Simulation summary

crystal  symmetry  method  remark  result  expt.
rhombohedral YSb$_3$F$_{12}$  R3m  r2SCAN+D3  -  magnetic moment per atom 0.00 μ_B/atom  -
monoclinic CsNaCoO$_3$  P2$_1$  r2SCAN+rVV10  -  maximum local magnetic moment 2.78 μB; magnetisation μ$_{0M}$ 0.00 T; min(E$_{non}$-FM) − E$_{FM}$ -276 meV per magnetic atom  -
triclinic Ag$_3$Au$_5$S$_4$  P1  r2SCAN+rVV10  -  enthalpy of formation -0.10 eV/atom  -
NaTaF6  Fm-3m  r2SCAN0  -  calculated band gap 10.05 eV  -
Li14Si3O13  C2  the RPA on the volume (on PBEsol's orbitals)  -  V$_{RPA}$ 9.09 Å³/atom  -
orthorhombic K$_2$CoP$_2$  Cmcm  DFT (r2SCAN)  -  density 2.70 g/cm3; energy above the lowest-energy combination of other phases 76 meV atom⁻¹; atomization energy per atom 3.10 eV/atom; DOS at the Fermi level 0.14 per eV per atom  -
orthorhombic Ca$_2$PdGe  Cmcm  DFT (r2SCAN)  -  average volume per atom 22.6 Å³/atom  -
hexagonal Li$_2$CaC  P6/mmm  DFT (r2SCAN)  -  maximum local magnetic moment 0.46 μB; magnetisation μ$_{0M}$ 0.00 T; spin polarization ratio at the Fermi energy (absolute value) 0.0 %; min(E$_{non}$-FM) − E$_{FM}$ -19.6 meV per magnetic atom  -
monoclinic Mo$_2$TcO$_8$  C2/m  HSE06+D3  -  calculated minimum direct band gap 2.56 eV; density 4.61 g/cm3  -
tetragonal W$_2$CoP$_2$  P$\bar{4}$m2  DFT (r2SCAN)  -  magnetic moment per atom 0.00 μ_B/atom  -
CsRb2KS4  P31m  derived from G0W0@HSE06  -  G0W0 correction to the HSE06 band gap 1.60 eV  -
orthorhombic Ni$_4$GaGe  Pmc2$_1$  DFT (r2SCAN)  -  density 9.12 g/cm3; energy above the lowest-energy combination of other phases -3 meV atom⁻¹; atomization energy per atom 4.53 eV/atom; DOS at the Fermi level 0.36 per eV per atom  -
tetragonal Cu$_2$CdO$_2$  I4$_1$/amd  DFT (r2SCAN)  -  density 7.01 g/cm3; atomization energy per atom 3.62 eV/atom  -
tetragonal LaMnGa$_3$  I$\bar{4}$m2  DFT (r2SCAN)  -  energy above the lowest-energy combination of other phases 8 meV atom⁻¹; DOS at the Fermi level 0.36 per eV per atom  -
Na7Bi3O10  C2  DFT (r2SCAN)  -  average volume per atom 13.2 Å³/atom  -
HoAl3  R-3m  DFT (PBE)  4f moments left out  magnetic moment per atom 0.00 μ_B/atom  -
ordered inverse spinel Mg$_2$MnO$_4$  -  r2SCAN+U  -  enthalpy of formation -2.60 eV/atom  -
orthorhombic NbReB  Pmma  DFT (r2SCAN)  -  density 12.81 g/cm3; energy above the lowest-energy combination of other phases 21 meV atom⁻¹; atomization energy per atom 7.31 eV/atom; DOS at the Fermi level 0.38 per eV per atom  -
Zn2AuGaTe4  I-42m  hybrid DFT (HSE06)  -  calculated minimum direct band gap 1.33 eV  -
tetragonal ZrSiO  P4/nmm  DFT (r2SCAN)  -  average volume per atom 13.2 Å³/atom  -
Cs2Mn3Te4  Ibam  DFT (PBE)  -  enthalpy of formation -0.59 eV/atom  -
tetragonal beryllium hydride (BeH$_2$)  I$\bar{4}$m2  DFT (r2SCAN)  -  density 0.71 g/cm3; atomization energy per atom 2.90 eV/atom  BeH2 (amorphous): density = 0.65 g/cm³ (298 K)
hexagonal WRe$_6$B$_3$  P6$_3$mc  DFT (r2SCAN)  -  density 18.42 g/cm3; energy above the lowest-energy combination of other phases 8 meV atom⁻¹; atomization energy per atom 7.43 eV/atom; DOS at the Fermi level 0.50 per eV per atom  -
orthorhombic LiPbCl$_3$  Pnma  r2SCAN+rVV10  -  magnetic moment per atom 0.00 μ_B/atom  -